Simulation summary

VRu3 (space group Pm-3m) | PBEsol+DMFT | largest lasting moment of a d shell in the paramagnet: 0.134 μB | largest instantaneous moment of a d shell: 1.836 μB | mass enhancement of the quasiparticles: 1.226
Mo2Ni3Pt3 intermetallic (space group R-3m, #166), superlattice with a 1 + 1 repeat | PBEsol+DMFT | largest lasting moment of a d shell in the paramagnet: 0.628 μB | largest instantaneous moment of a d shell: 1.904 μB | mass enhancement of the quasiparticles: 1.414
Be8CoIrAl2 (space group P-4m2), 2 + 2 superlattice | PBEsol+DMFT | largest lasting moment of a d shell in the paramagnet: 0.000 μB | largest instantaneous moment of a d shell: 1.298 μB
lanthanum yttrium iron carbide (LaYFe2C4) (space group P1, #1), superlattice with a 2 + 2 repeat | PBEsol+DMFT | largest lasting moment of a d shell in the paramagnet: 0.741 μB | largest instantaneous moment of a d shell: 1.877 μB | mass enhancement of the quasiparticles: 1.742
Pt2Pd2Ni2AlGa (space group Pmmm), 1 + 1 superlattice | PBEsol+DMFT | largest lasting moment of a d shell in the paramagnet: 0.420 μB | largest instantaneous moment of a d shell: 1.038 μB | mass enhancement of the quasiparticles: 2.017
Sc3Ru2Co intermetallic (space group Cmmm, #65) | PBEsol+DMFT | largest lasting moment of a d shell in the paramagnet: 0.175 μB | largest instantaneous moment of a d shell: 1.411 μB | mass enhancement of the quasiparticles: 1.163
RuWO4 (space group P-421m), 2 + 2 superlattice | PBEsol+DMFT | largest lasting moment of a d shell in the paramagnet: 0.000 μB | largest instantaneous moment of a d shell: 1.242 μB
WCo4Cu intermetallic (space group F-43m, #216) | PBEsol+DMFT | largest lasting moment of a d shell in the paramagnet: 0.255 μB | largest instantaneous moment of a d shell: 1.463 μB | mass enhancement of the quasiparticles: 1.480
La2VWN4 (space group P4/mmm), 1 + 1 superlattice | PBEsol+DMFT | largest lasting moment of a d shell in the paramagnet: 0.333 μB | largest instantaneous moment of a d shell: 1.736 μB | mass enhancement of the quasiparticles: 1.248
Ni3GeTe2, sheet, 180°-twisted bilayer, Te-on-Te stacking | PBEsol+DMFT | largest lasting moment of a d shell in the paramagnet: 0.085 μB | largest instantaneous moment of a d shell: 0.990 μB | mass enhancement of the quasiparticles: 1.245
titanium oxide (Ti6O) (space group P-31m, #162) | PBEsol+DMFT | largest lasting moment of a d shell in the paramagnet: 0.113 μB | largest instantaneous moment of a d shell: 1.646 μB | mass enhancement of the quasiparticles: 1.237
LaWFe intermetallic (space group Imma, #74) | PBEsol+DMFT | largest lasting moment of a d shell in the paramagnet: 0.656 μB | largest instantaneous moment of a d shell: 1.958 μB | mass enhancement of the quasiparticles: 1.481